Simulation summary

At the HSE06 + transition-state theory with a kT/h prefactor level, a regular Si-O bond near the interface of SiO2 on the polar faces of 4H-SiC (1.7 Å into the amorphous SiO2 from interface 1, the Si face, (0001), of 4H-SiC against SiO2, total charge 0, reaction: Si-O + H2 → Si-H + H-O) (remark: one path at one site in one model; not checked against measurements) shows an order of magnitude, log10(k/s⁻¹), of the forward rate with zero-point vibrational energy correction at 125 °C of -25.0, an order of magnitude, log10(k/s⁻¹), of the forward rate with zero-point vibrational energy correction at 400 °C of -9.3, a log10(k_rev/s⁻¹) with zero-point energy correction at 125 °C of -0.9 and a log10(k_rev/s⁻¹) with zero-point energy correction at 400 °C of 5.0.
According to r²SCAN+rVV10, the reaction O-H* + Ru(tmm)(CO)3 → O-Ru(CO)3(tmm·H)* (Ru(tmm)(CO)3 = tricarbonyl(trimethylenemethane)ruthenium) on hydroxylated ZrO₂(1̄11) in the monoclinic phase, with 4.5 bridging OH/nm² (surface cell area 1.33 nm²) (remark: not checked against measurements) has an energy change of reaction from isolated reactants to adsorbed products of -0.56 eV.
At the transition-state theory on r²SCAN+rVV10 level, the reaction AlMe2(OiPr) → AlMe(OiPr)* + Me* (AlMe2(OiPr) = isopropoxodimethylaluminium) at a full inhibitor layer of acetic acid (bound by AcOH → C2H3O2* + ½ H2; 6.7 per nm²) on Cu (111), bare (1.48 nm² slab cell, gas phase at 10 Pa) (remark: not checked against measurements; a higher saddle may lie on the way; an unconfirmed saddle; the inhibitors move aside, over an unknown barrier; with estimated vibrations) shows a log10 of the net turnover frequency in s⁻¹ at 150 °C, neglecting competing reactions of -4.0, a log10 of the net turnover frequency in s⁻¹ at 250 °C, neglecting competing reactions of -3.6 and a log10 of the net turnover frequency in s⁻¹ at 350 °C, neglecting competing reactions of -3.3.
At the harmonic transition-state theory on r²SCAN+rVV10//rev-vdW-DF2 level, the reaction Mo((CH3)3CN)2(N(CH3)2)2* → Mo(CH3C(CH2)(CH3)N)((CH3)3CN)(N(CH3)2)2* + H* on Mo(321) precovered with 5.4 Al per nm² (supercell area of 1.67 nm²) (remark: the same calculation in rev-vdW-DF2 missed its lab check on clean surfaces' barriers; may be too fast, as any rise to the separated fragments isn't counted) shows a log10 of the forward rate constant in s⁻¹ at 200 °C of 7.7, a log10 of the forward rate constant in s⁻¹ at 300 °C of 8.9, a log10 of the forward rate constant in s⁻¹ at 400 °C of 9.7 and a log10 of the reactive sticking coefficient at 300 °C of 0.0.
According to r²SCAN+rVV10, HF adsorbate on hydroxylated α-phase Al₂O₃(11̄02) with surface densities of 4.1 nm⁻² terminal OH and 4.1 nm⁻² bridging OH (coverage 0.82 per nm², reacted: split into F (on Al) and H (on O), 1 F-H bond opened) has a shortest bond from adsorbate F to surface Al of 1.75 angstrom, a shortest bond from adsorbate H to surface O of 0.98 angstrom and a shortest O-H···F hydrogen bond length, from surface H to acceptor F of 1.79 angstrom.
At the RPBE//rev-vdW-DF2 level, the elementary step CH₃C(N)NCH(CH₂)CH₂* → CH₃C(N)NCH(CH)CH₂* + H* at the Al/Co-terminated (110) surface of CoAl (remark: not checked against measurements) shows a reaction energy for separately adsorbed reactants and products of -0.09 eV.
At the r²SCAN+rVV10 level, SiH₂I₂ on the unpassivated (111) face of bixbyite-phase Y₂O₃ (undissociated, 0.52 molecules/nm²) (remark: at best metastable, as a reacted form is lower in r2SCAN+rVV10) shows a distortion energy of the surface on adsorption of 0.02 eV, a molecular deformation energy on adsorption of 0.01 eV, an interaction energy between the deformed adsorbate and the deformed surface of -0.73 eV, a nonlocal correlation contribution to the adsorption energy (dispersion) of -0.35 eV, a ΔZPE of adsorption of 0.01 eV and a highest adsorbate harmonic frequency of 2230 cm⁻¹.
According to r²SCAN+rVV10 + harmonic transition-state theory, V_O near the a-SiO₂/1L-MoS₂ interface (2.5 Å into the amorphous SiO2 from interface 1, total charge 0, reaction: Si-Si + H2O → Si-OH + H-Si) (remark: one path at one site in one model; only H's modes are counted; no tunnelling; not checked against measurements) has a hydrogen/deuterium rate ratio of the back reaction at 125 °C of 1.8 and a hydrogen/deuterium rate ratio of the back reaction at 400 °C of 1.6.
According to HSE06 hybrid DFT, the cobalt interstitial in silicon (Si) (charge +1, spin 1, about Td symmetry, nucleus: Si with 4 Si at 2.35 to 2.36 Å, 4.78 Å from the atom with the most spin, mean of 4 alike) has an integrated spin magnetization in the atom's Voronoi volume of -0.002 electrons, a s-orbital spin population in the atom's PAW sphere of -0.001 electrons and an atomic p spin population ρp (PAW sphere) of -0.001 electrons.
According to PBE0-D3(BJ)//ωB97X-D3(BJ), the gas-phase dissociative ionization e⁻ + Sb(OEt)2 → Sb(OEt)⁺ + OEt + 2 e⁻ (remark: not checked against measurements; a structure keeps a stray imaginary mode) has a 0 K thermochemical limit for the reaction of 10.27 eV.
At the r²SCAN on HSE06 geometries level, C on Si's site next to O on N's site in beta-Si3N4 [P63/m] (charge -2, spin 1/2, on the N site with 3 Si at a mean 1.74 Å, about C1 symmetry, nucleus: Si with 4 N at 1.74 to 1.76 Å, 2.92 Å from the atom with the most spin) shows an integrated spin magnetization in the atom's Voronoi volume of 0.019 electrons.
According to r²SCAN+rVV10 on r²SCAN geometries, an additional scandium atom in the amorphous Si₃N₄ matrix (most stable site in each amorphous cell, cell-averaged) (remark: not checked against measurements; a learned potential made the glass; the guest binds to a flaw of the glass in some cells) has an E(+/3+) - E_VBM of 0.91 eV.
At the rev-vdW-DF2 level, CH₃CHCHC on the mixed aluminum/nickel-terminated NiAl (110) surface shows a Bader net charge Q_ads of -1.30 e, a ΔΦ_ads at an area of 0.94 nm² per adsorbate of -0.63 eV and a largest harmonic frequency of the adsorbed species of 3012 cm⁻¹.
According to r²SCAN-D4//ωB97X-D3(BJ), the reaction WF(NH₂)(g) + e⁻ → W(NH₂)(g) + F⁻(g) (remark: not checked against measurements; a ground state's spin is unsure) has a 0 K thermochemical limit for the reaction of 2.83 eV.
According to BEEF-vdW on rescaled rev-vdW-DF2 geometries, O in place of one Si atom 0.6 Å below the Si-terminated hexagonal MoSi2(10-11) surface (structural relaxation displaces oxygen from the site) (remark: the same calculation in rev-vdW-DF2 missed its lab check on pure metals; metastable, as the impurity lies lower away from the site) has an E_sub (O from H₂O(g) − H₂(g), Si to Si(s)) of 0.61 eV and a segregation energy E_seg with respect to the same type of site at a depth of 4.5 Å (negative if this site is favoured) of -2.61 eV.
According to transition-state theory on r²SCAN+rVV10, the reaction SiH3* + H* → SiH2* + H2(g) (elimination from an adsorbed fragment; the group's H leaves with the other site's H) at neighbouring atoms of two dimers in one row (Ge-SiH3 and Ge-H) on otherwise H-covered Ge(001)-2×1 (2.56 nm² cell) (remark: not checked against measurements; may be too high, as the path was followed without spin) has a decadic logarithm of the kinetic constant for passing over the barrier, k in s⁻¹, at 300 °C of -8.5, a decadic logarithm of the kinetic constant for passing over the barrier, k in s⁻¹, at 400 °C of -5.2 and a decadic logarithm of the kinetic constant for passing over the barrier, k in s⁻¹, at 500 °C of -2.7.